Simulation summary

Zr₄O in R-3 by r2SCAN => Drude plasma energy ħΩ_p 1.70 eV, Fermi velocity vF (rms) 2.55 ×10⁵ m/s, ρ0λ product 46.4 ×10⁻¹⁶ Ω m², minimum unscreened plasma frequency 1.56 eV, maximum plasma frequency 1.94 eV, figure of merit ρλ along the optimal transport axis 34.8 ×10⁻¹⁶ Ω m²
Cu₃Ag₃Zn₂ in Pm by r2SCAN => reflectance at 450 nm 62 %, reflectance at 550 nm 84 %, reflectance at 633 nm 89 %, reflectance at 650 nm 90 %
Al2Si2O5(OH)4 in Cc by r2SCAN+rVV10 => m*_DOS,h 20 m0, effective density of states in the valence band at room temperature 2.2e+21 cm^-3, ΔE(VB1–VB2) 0.00 eV
Ni2CuAl in Fm-3m by r2SCAN => Ni local moment 0.17 Bohr magnetons
Sr₅Si₆ in Cmmm by r2SCAN => unscreened Drude ħω_p 2.66 eV, unscreened plasma energy (minimum over polarisation directions) 1.48 eV, lowest plasmon energy 12.49 eV, absorptance averaged over the solar spectrum in the opaque limit 60 %, T_lum (film thickness 10 nm) 48 %, width of the hyperbolic region 0.00 eV
Ca₂MgSbAs in Cmc2₁ by r2SCAN+rVV10 => stiffness matrix element C44 21.4 GPa, stiffness matrix element C55 37.5 GPa, stiffness matrix element C66 34.5 GPa
Rb3La(PO4)2 in P-3m1 by r2SCAN => ΔE(VB1–VB2) 0.00 eV
LaPt₄Bi₁₂ in Im-3 by r2SCAN+rVV10 => ε″ (interband, 0.5 eV) 124, ε″ (interband, 0.75 eV) 54, ε″ (interband, 1 eV) 41, ε″ (interband, 1.25 eV) 37, ε″ (interband, 1.5 eV) 34, ε″ (interband, 2 eV) 24
hexagonal Mn₃Ga by r2SCAN => 3d-projected electron count per Mn site in the occupied bands 5.6, centre of gravity of the occupied Mn 3d states with respect to the Fermi energy -3.40 eV, 4s-projected electron count per Ga site in the occupied bands 1.4, centre of gravity of the occupied Ga 4s states with respect to the Fermi energy -7.21 eV, 4p-projected electron count per Ga site in the occupied bands 3.1, centre of gravity of the occupied Ga 4p states with respect to the Fermi energy -3.37 eV
Nb3Mo3Al2 in R32 by r2SCAN => volume-normalised absorption cross-section of a small spherical particle in water over 400–700 nm 9.8 μm²/μm³, volume-normalised absorption cross-section of a small spherical particle in water over 700–1350 nm 4.1 μm²/μm³
NaEuBO₃ in C2/m by r2SCAN => electron DOS effective mass 0.40 m0, effective density of states in the conduction band at room temperature 6.4e+18 cm^-3, energy of the next same-spin conduction band above the lowest conduction band 1.61 eV, energy distance to the bottom of the conduction band of opposite spin 0.40 eV, mh* 18 m0, m*_DOS,h 14 m0
KGeF3 in P21/m by r2SCAN+rVV10 => m*_DOS,h 3.8 m0, effective density of states in the valence band at room temperature 1.8e+20 cm^-3, ΔE(VB1–VB2) 1.01 eV